Calculated properties

Al2Si2O7 (C2/c), Mg on Al's site; DD-RSH-CAM (remark: further charges may be stable); (0/-1) CTL above the VBM 3.26 eV; (0/-1) CTL below the CBM 6.43 eV
β-N₄Si₃ (P6₃/m), Si_N-Ti_Si associate; PBE0 (remark: some electrons of Si_N–Ti_Si(-3) may be the host's own); (-2/-3) CTL above the VBM 5.91 eV